Simulation summary

1. Ni2In3 (P-3m1): r2SCAN+rVV10 density of states within about 0.2 eV of the Fermi energy 0.310 states/eV per atom
2. Pt2Pd2Ag (C2/m): r2SCAN+SOC density of states within about 0.4 eV of the Fermi energy 1.274 states/eV per atom
3. TiNbSnC (P6₃mc, #186): DFT-LDA volume per atom 15 Å3/atom
4. Sc₂Mn₂Ni₃Ru (Fmmm, #69): DFT (r2SCAN) density of states within about 0.2 eV of the Fermi energy 0.389 states/eV per atom, spin polarization near the Fermi level -14.87 %, largest on-site spin moment 3.936 μB
5. InGaS₂ (I4/mcm, #140): PET-OMAD-S (machine-learned potential) formation energy from the elements -0.5 eV atom⁻¹
6. MgGa₂ (P6/mmm, #191): BLYP formation energy from the elements -0.1 eV atom⁻¹ [expt.: MgGa2 (phase not stated): formation enthalpy = -0.11815 eV/atom (referred to solid Mg and solid Ga)]
7. HgCN₂ (P2₁/c, #14), +2.4% [001] uniaxial strain: rVV10 (remark: without LO-TO splitting) top zone-centre optical mode 2023 cm⁻¹
8. TiPdNiSn (F4̄3m, #216): DFT-LDA lowest Γ-point phonon frequency excluding acoustic modes (imaginary reported as negative) 86.46 cm⁻¹
9. MgTiF₆ (C2/m, #12): DFT (r2SCAN) static relative permittivity 6
10. HfFeGa5 (P4/mmm), -2.4% uniaxial strain along [100]: MS-B86bl density of states within about 0.2 eV of the Fermi energy 0.352 states/eV per atom, E(ε) − E(0) 4.873 meV per atom, uniaxial stress σ (positive in tension) -4.256 GPa
11. CaMg₂Sb₂ (P3̄m1, #164): WC computed bandgap 0.8 eV
12. SnGe3C2 (Cm): HSE12s volume per atom 16 Å3/atom
13. ZrSn2O6 (P-31m): PET-OMAD-S (machine-learned potential) (remark: without LO-TO splitting) top zone-centre optical mode 690 cm⁻¹
14. CuAl2-type In2Cu (I4/mcm), +4.5% shear strain between [001] and [100]: hybrid DFT (HSE06) density of states within about 0.2 eV of the Fermi energy 0.275 states/eV per atom, E(ε) − E(0) 3.601 meV per atom, τ 0.999 GPa
15. YBiO4 (P2/c): DFT (r2SCAN) lowest Γ-point phonon frequency excluding acoustic modes (imaginary reported as negative) 85.71 cm⁻¹, average lattice thermal conductivity at 300 K 3.706 W/(m K), average κL at 300 K (isotopically pure) 3.707 W/(m K)
16. Pd₄Pt₂Ge₃ (Amm2, #38): AM05 (remark: doubtful: it includes the strain energy of another functional's geometry) energy of mixing ΔE_mix (reference states: Pt₂Ge and Pd₂Ge, both in space group P6̄2m) -25.27 meV per atom
17. SiGe₄ (R3m, #160): DFT (r2SCAN) (remark: without LO-TO splitting) top zone-centre optical mode 405 cm⁻¹
18. Sc2InGaN4 (P3m1), +0.8% uniaxial strain along [0001]: optB88-vdW E(ε) − E(0) 0.254 meV per atom, uniaxial stress σ (positive in tension) 0.847 GPa
19. CsNa₂BN₂ (I4/mmm, #139): PET-MAD-S 1.6 (machine-learned potential) formation energy from the elements -0.7 eV atom⁻¹
20. Al₅As₂Sb₃ (R3m, #160): MACE-MPA-0 (machine-learned potential) elastic stiffness constant C44 23.82 GPa, Poisson's ratio (Hill) 0.301, calculated Vickers hardness (empirical relation) 4.039 GPa, longitudinal wave velocity of the polycrystalline aggregate 4.851 km/s, polycrystalline shear wave velocity 2.590 km/s, Debye temperature ΘD from the average sound velocity 286.9 K
21. MnRuAl (P4/nmm, #129): PET-OMat-S (machine-learned potential) formation energy from the elements -0.3 eV atom⁻¹
22. LiCd₂AlSe₄ (I4̄, #82), P = 4 GPa: DFT (PBEsol) volume per atom 23 Å3/atom
23. YSc₂In₃TeS₅ (Cm, #8): DFT (PBEsol) formation energy from the elements -1.3 eV atom⁻¹
24. Ag₃SiF₇ (Cm, #8): DD-r2SCANH+SOC computed bandgap 4.9 eV